Computed values

DFT (PBEsol) run on monoclinic Cs2KRbS6 in Cm finished: unit-cell parameter a = 10.24 Å, cell parameter along the b axis = 7.630 Å, c lattice constant = 7.750 Å, mass density = 3.197 g/cm3, mean nearest-neighbour distance = 2.569 Å, conventional unit-cell parameter β = 90.33 °
PET-MAD-S 1.6 (machine-learned potential) run on tetragonal Ti2TaWN2 in P4mm (remark: without LO-TO splitting) finished: highest-frequency Γ mode without LO–TO splitting = 556 cm⁻¹
PBE+D3(BJ) run on BiSb3Se3Te3 in Pm, sheet, 2 layers finished: cleavage energy = 0.44 J m-2
DFT (PBEsol) run on BeFeNiSi in F-43m, (110) surface, 3.8 Å film (remark: doubtful) finished: near-Fermi-level density of states (DOS, window half-width ≈ 0.2 eV) = 0.967 states/eV per atom